{"formula": "Ba2CuZn(110) slab", "sg": "Amm2", "case": "9.8 Å film", "xc": "DFT-r2SCAN", "theoretical band gap Eg [eV]": 0.0}
{"formula": "CaScAu4(110) slab", "sg": "P4/mmm", "case": "10.1 Å film", "xc": "DFT-r2SCAN", "theoretical band gap Eg [eV]": 0.0}
{"formula": "tetragonal scheelite BiVO4(101) slab", "case": "4.7 Å film", "xc": "DFT-HSE06", "theoretical band gap Eg [eV]": 4.6}
{"formula": "TiV2WN2(100) slab", "sg": "Imm2", "case": "7.9 Å film", "xc": "DFT-HSE06", "theoretical band gap Eg [eV]": 0.0}
{"formula": "YPt2In(010) slab", "sg": "P2_1/m", "case": "10.9 Å film", "xc": "DFT-HSE06", "theoretical band gap Eg [eV]": 0.0}
{"formula": "Fe2PtNi6", "sg": "C2/m", "xc": "DFT-r2SCAN", "theoretical band gap Eg [eV]": 0.0}
{"formula": "PtTa2S4Se2", "sg": "C2/m", "case": "two-dimensional crystal, 2 layers", "xc": "DFT (LDA)", "theoretical band gap Eg [eV]": 0.0}
{"formula": "Al10As5P3Sb2", "sg": "Pm", "xc": "DFT-r2SCAN", "theoretical band gap Eg [eV]": 0.0}
{"formula": "MnCo4Ga5", "sg": "P4/mmm", "xc": "DFT (LDA)", "theoretical band gap Eg [eV]": 0.0}
{"formula": "YLuAu6", "sg": "Pmm2", "xc": "DFT-HSE06", "theoretical band gap Eg [eV]": 0.0}
{"formula": "Ti3NbRu4(110) slab", "sg": "P4/mmm", "case": "8.7 Å film", "xc": "r2SCAN+rVV10", "theoretical band gap Eg [eV]": 0.0}
{"formula": "K2LiGaAs2", "sg": "Cmce", "case": "(110) surface, 14.4 Å film", "xc": "HISS", "theoretical band gap Eg [eV]": 1.8}